DFT results

CsRbCd2Sb2 [No. 99] was studied in DFT-HSE06, where its average DOS within approximately ±0.2 eV of the Fermi level equals 0.058 states/eV per atom.
Mg2NbPd3 [No. 123] (biaxially strained by +2% in the (100) plane) was studied in DFT-PBEsol, where its average DOS within approximately ±0.2 eV of the Fermi level equals 0.450 states/eV per atom and its mean in-plane stress σ_∥ (positive = tensile) equals 4.508 GPa.